Simulation summary

crystal; space group; method; result
OsOF4; P21/c; r2SCAN+rVV10; "elastic constant C11 28.1 GPa; elastic constant C12 13.1 GPa; elastic constant C13 13.0 GPa; elastic constant C22 37.1 GPa; elastic constant C23 20.4 GPa; elastic constant C33 31.6 GPa"
C7H9Cl2GaN; C2/m; r2SCAN+rVV10; "average Bader volume of N 13.6 Å³; average Bader volume of H 6.8 Å³; average Bader volume of Ga 14.9 Å³; average Bader volume of C 10.3 Å³; average Bader volume of Cl 34.4 Å³"
Rb2ScPuO6; Fm-3m; r2SCAN shifted to the HSE06 gap; "RI (long-wavelength limit) 2.28; high-frequency relative permittivity 5.20; optical constant n at 589 nm 2.49; Abbe value 5.5; direct absorption edge (α = 1 μm⁻¹) 2.84 eV; theoretical onset energy in excess of the band gap E_g 0.03 eV"
ordered Mg1.5Zn3.5Al; R-3m; DFT (r2SCAN); "NN Zn–Zn separation 2.55 Å; nearest-neighbour bond length d(Zn–Al) 2.62 Å; nearest-neighbour bond length d(Mg–Zn) 2.97 Å; nearest-neighbour bond length d(Mg–Al) 3.00 Å"
Ag2AuAl; P4/nmm; DFT (r2SCAN); heat of formation -0.17 eV/atom
Sr2PtGe; P21/m; DFT (r2SCAN); "Sr 4d PDOS at E_F (states/eV/Sr atom) 0.16; Pt 5d PDOS at E_F (states/eV/Pt atom) 0.14; Ge 4s PDOS at E_F (states/eV/Ge atom) 0.008; Ge 4p PDOS at E_F (states/eV/Ge atom) 0.37"
BiAuF8; P21/m; r2SCAN+rVV10; "6s orbital population per Bi atom (occupied states) 1.8; Bi 6s-band center vs. VBM (occupied states) -6.89 eV; 6p orbital population per Bi atom (occupied states) 0.9; Bi 6p-band center vs. VBM (occupied states) -3.57 eV; 5d orbital population per Au atom (occupied states) 7.9; Au 5d-band center vs. VBM (occupied states) -5.58 eV"
Pd5AlSn; P4/mmm; DFT (r2SCAN); theoretical electronic band gap E_g with SOC included 0.00 eV
CdMnV2O7; C2; r2SCAN+U; "hole effective mass along a direction 19° from [101] 7.8 m₀; b-axis hole effective mass 9.6 m₀; hole effective mass along [10−1] 45 m₀"
Y3Zr3CuTe2; P-62m; DFT (r2SCAN); heat of formation -0.70 eV/atom
Rb3OsH7; Fmm2; DFT (r2SCAN); "electron effective mass along the b axis 0.42 m₀; c-axis electron effective mass 2.0 m₀; electron m* (∥ a) 2.6 m₀"
ordered SrSe0.25S0.75; C2/m; r2SCAN+rVV10; "4p orbital population per Se atom (occupied states) 5.5; Se 4p-band center vs. VBM (occupied states) -1.00 eV; 3p orbital population per S atom (occupied states) 5.5; S 3p-band center vs. VBM (occupied states) -1.24 eV"